Simulation summary

Nb2B [R3m]
functional: MS-B86bl
remark: doubtful: it includes the strain energy of another functional's geometry
ΔEf: -0.26 eV atom⁻¹